Simulation summary

RuAl7 (Cmmm) by r²SCAN → B_0 124 GPa
HfN₃NbZr (P3m1, #156) by PBEsol+SOC → average DOS within approximately ±0.2 eV of the Fermi level 0.344 states/eV per atom
Al₃Hf₂W (R3̄m, #166), uniaxial strain ∥ [0001]: +3% by HSE → lowest ω_opt(Γ) (< 0 if imaginary) 104.2 1/cm
PS₂Y₃ (Immm, #71) by HSE → average DOS within approximately ±0.2 eV of the Fermi level 0.302 states/eV per atom, arithmetic mean of the Voigt and Reuss shear moduli 63.05 GPa, Young's modulus (Voigt–Reuss–Hill average) 155.1 GPa, Hill-averaged Poisson ratio 0.230, longitudinal wave velocity of the polycrystalline aggregate 6.210 km s⁻¹, transverse wave speed c_T in a polycrystalline solid 3.678 km s⁻¹
Al₂BiSbTe₄ (P2/m, #10), at 3 gigapascals by HSE → lowest ω_opt(Γ) (< 0 if imaginary) -39.64 1/cm
IrMnNiV (Pmmm, #47), uniaxial strain ∥ [100]: -2% by GGA-PBEsol (remark: doubtful) → net magnetization 0.3 μB per atom
AcNa₂S₄Y (P2/m, #10) by r2SCAN+D3(BJ) → ΔH_f -2.2 eV atom⁻¹
CPbSi₄ (Imm2, #44) by GGA-PBEsol (remark: without LO-TO splitting) → highest-frequency Γ mode without LO–TO splitting 643 1/cm